CoAgAl2 [P4/mmm], biaxially strained by -3% in the (001) plane; DFT-PBEsol; lowest optical phonon at the zone centre (negative if imaginary): 83.93 cm⁻¹
ordered In0.5Ga0.5Se0.5Te0.5 [P3m1], +0.75% [0001]/[11-20] shear strain; PBE+D3(BJ); mean distance to the nearest neighbour: 2.642 Å; shortest distance from Te to its first shell of neighbours: 2.676 Å; longest distance from Te to its first shell of neighbours: 2.805 Å
Ge2SiP3, sheet, +3% biaxial strain in its plane; PBE+D3(BJ); electron affinity: 4.2 eV
chalcopyrite BeSnAs2 [I-42d], uniaxial [110] strain of +1%, laterally clamped; DFT-PBEsol (remark: without LO-TO splitting); highest zone-center phonon: 523 cm⁻¹
GaSb [P4/mmm]; DFT-PBEsol (remark: doubtful: the k-mesh, or the interpolation on it, may be too coarse); volume: 23 Å³ per atom
Hf2ZrNbN4 [Cmmm], uniaxially strained by -4.5% along [001]; MS2; density of states within about 0.2 eV of the Fermi level: 0.336 states/eV per atom
rock-salt MgO, uniaxial [110] strain of +1.5%, laterally clamped; GLLB-SC; hole mass (harmonic mean over directions): 1.095 m_e
galena (PbS) [Fm-3m]; HSE03; computed band gap: 0.6 eV; vs observed: band gap = 0.4 eV (298 K)